Computed values

r2SCAN+rVV10 predicts that C11H8IN3O in P-1, #2 has an average QTAIM charge of C of 0.35 e, an average QTAIM charge of H of 0.14 e, an average QTAIM charge of O of -1.22 e, an average QTAIM charge of N of -1.30 e and an average QTAIM charge of I of 0.12 e.
r2SCAN+rVV10 gives Ga5AgBa4Se12 in P-4, #81 an average QTAIM charge of Ag of 0.13 e, an average QTAIM charge of Ba of 1.49 e, an average QTAIM charge of Ga of 1.07 e and an average QTAIM charge of Se of -0.96 e.
r2SCAN+rVV10 gives TlK2Rb3I6 in C2/m, #12 an average QTAIM charge of Rb of 0.82 e, an average QTAIM charge of K of 0.83 e, an average QTAIM charge of Tl of 0.60 e and an average QTAIM charge of I of -0.79 e.
r²SCAN gives In2ZnRhBa in P4/mmm, #123 an average QTAIM charge of Ba of 1.12 e, an average QTAIM charge of Rh of -1.07 e, an average QTAIM charge of Zn of 0.00 e and an average QTAIM charge of In of -0.02 e.
r²SCAN predicts that SnPd2Hf2 in P4/mbm, #127 has an average QTAIM charge of Hf of 1.70 e, an average QTAIM charge of Pd of -1.50 e and an average QTAIM charge of Sn of -0.38 e.
r2SCAN+U+rVV10 predicts that FeRbBr4 in P21/m, #11 has an average QTAIM charge of Rb of 0.86 e, an average QTAIM charge of Fe of 1.43 e and an average QTAIM charge of Br of -0.57 e.
r²SCAN predicts that HfNbSn4 in I4/mcm has an average QTAIM charge of Hf of 1.23 e, an average QTAIM charge of Nb of 0.48 e and an average QTAIM charge of Sn of -0.43 e.
r²SCAN gives Ta5VSb2 in P-4m2 an average QTAIM charge of Ta of 0.32 e, an average QTAIM charge of V of 0.59 e and an average QTAIM charge of Sb of -1.10 e.